Computed values

a mean-field microkinetic model on optB88-vdW//rev-vdW-DF2 (worse than guessing on published processes) run on thermal ALD of Ir on Ir(111) from Ir(cod)Cp, then HCHO, doses: 10 Pa for 2 s then 100 Pa for 10 s, with 5 s purges, cod: 1,5-cyclooctadiene (remark: this model missed its lab check; the model has no sink for the precursor's carbon, so any that stays limits growth; no growth of Ir, with solid C favoured; that may be false, as this functional puts deposition too far uphill) finished: net Ir GPC at 100 °C = 0.00 atoms/nm², net Ir GPC at 200 °C = 0.00 atoms/nm², net Ir GPC at 300 °C = 0.00 atoms/nm², net Ir GPC at 400 °C = 0.00 atoms/nm²